DFT results

Calculations on an O atom (bonded to 2 Ga and 1 Zn; to 2 Ga and 2 Zn without the defect; 3.64 Å from the defect) at interstitial H (charge +1; as a hydroxyl; nearest metals Ga at 2.4 Å, Zn at 2.4 Å, Zn at 2.5 Å, Zn at 2.8 Å and Ga at 2.9 Å) in am-InGaZnO₄ with DFT-r2SCAN (remark: such values missed their lab check; a learned potential made the glass) yield a ¹⁷O C_Q of 4.95 MHz and a quadrupolar asymmetry parameter η_Q of 0.82.
Calculations on the gas-phase ion-pair formation e⁻ + (SiMe2O)3 → C6H17O3Si3⁺ (SMILES [CH2][Si]1(C)O[Si](C)(C)O[Si](C)(C)O1) (rearranged) + H⁻ + e⁻ (parent molecule: hexamethylcyclotrisiloxane) with r²SCAN-D4//ωB97X-D3(BJ) (remark: not checked against measurements) yield a thermodynamic energy threshold E_thr at 0 K of 9.71 eV.
With ωB97M-V/SMD//B3LYP-D4 with no outer waters, we obtain for [Ga(C₇H₆N₂)(H₂O)₅]³⁺ in aqueous solution (octahedral, singlet, ligand bound by 1 ring N, protonated at ring N; ligand, in any protonation state: benzimidazole) an E_HOMO of -9.303 eV, an orbital energy of the possibly diffuse LUMO of 0.178 eV, a gas-to-solution transfer energy (continuum solvent model) of -1780.5 kJ/mol and a dipole moment μ about the centre of mass of 20.06 D.
With r²SCAN+rVV10 with HSE06 band edges, we obtain for the Si interstitial in 2H-molybdenum(IV) telluride (remark: a lower state may be missing; a charge may not be stable) a q_max (stable charge states) of 1 e and a lower limit of the stable charge states of 0.00 e.
With RPBE + transition-state theory with r²SCAN vibrations, we obtain for the Ni adatom on Ni/Si-terminated fluorite NiSi2(110) (ideal cut) (remark: the same calculation in r2SCAN missed its lab check on pure metals' adatoms; which defect holds an off-stoichiometry is unsure; this ideal face wouldn't be stable in equilibrium) a log₁₀ δD (surface mass transport, cm³/s, 100 °C, along [-110], stoichiometric) of -37.2, a log₁₀ δD (surface mass transport, cm³/s, 300 °C, along [-110], stoichiometric) of -27.1 and a log₁₀ δD (surface mass transport, cm³/s, 400 °C, along [-110], stoichiometric) of -24.4.
Calculations on a C atom (bonded to 3 H and C) of intact adsorbed butanal on bare TiN (100) substrate (coverage 0.86 per nm²) with r²SCAN on r²SCAN+rVV10 geometries (remark: the hole is probably overscreened in this small cell; a charge-transfer final state, so the main line may lie higher) yield a C Bader charge (core-hole state, incl. hole charge) of -1.15 e and a gain in QTAIM electron population of the adsorbate due to the core hole (exaggerates the charge transfer) of 0.57.
With DFT-r2SCAN, we obtain for wz-GaN with a cation-site Dy concentration of 25% (stress-free, one quasi-random Ga36Dy12N48 cell) (remark: not checked against measurements) an electromechanical coupling coefficient k_t² of 6.5 %.
Calculations on polar orthorhombic ZrO₂ (space group 29) with cation-site In at 6.25% and compensating O vacancies on 1.56% of the O sublattice ((111) film at +2% biaxial strain, one quasi-random Zr30In2O63 cell, single domain, axis 1 the long one and 3 along the polarization as counted from fluorite) with r²SCAN+rVV10 (remark: not checked against measurements) yield a piezoelectric strain coefficient d33,f of a clamped thin film, normal to the film plane of 0.28 pm/V.